crystal	space group	system	method	result
orthorhombic NbIrCo2	Amm2	+2% axial strain in the [010] direction	DFT-PBEsol	mean atomic volume 12.9 Å3/atom
monoclinic ordered CuTlSi0.5Ge0.5Se4	C2	-	SevenNet-0+D3(BJ) (machine-learned potential)	G_H 9.41 GPa; VRH Young's modulus 25.92 GPa; ν (Hill average) 0.377; longitudinal sound velocity v_l (polycrystalline) 2.850 km s⁻¹; aggregate shear-wave velocity V_S 1.266 km s⁻¹; θ_D from the mean sound velocity 144.3 K
orthorhombic ordered Sn0.4Ge0.6Se	Immm	-	DFT-PBEsol	mean atomic volume 23.4 Å3/atom
orthorhombic Au2HgSiS2Se2	Fmm2	-	TASK	electron effective mass 0.09 mₑ
infinite-layer LaNiO2	-	+1.6% axial strain in the [001] direction	DFT-HSE06	D(E) averaged from about 0.2 eV below to about 0.2 eV above E_F 0.067 states/eV per atom; spin polarisation in the vicinity of the Fermi level 72.06 %; largest on-site spin moment 1.022 μB; strain-induced change in total energy 2.571 meV/atom; applied uniaxial stress (σ > 0 for tension) 3.789 GPa
rhombohedral GaScO3	R3m	-	DFT-PBEsol	mean atomic volume 11.6 Å3/atom
monoclinic PtFePdNi	P2/m	-	DFT-r2SCAN	ν (Hill average) 0.316; longitudinal sound velocity v_l (polycrystalline) 5.005 km s⁻¹; aggregate shear-wave velocity V_S 2.598 km s⁻¹; θ_D from the mean sound velocity 363.5 K
tetragonal Fe4CoNi3	P4mm	-	MEAM (force field)	lowest Γ-point phonon frequency excluding acoustic modes (imaginary reported as negative) 65.41 1/cm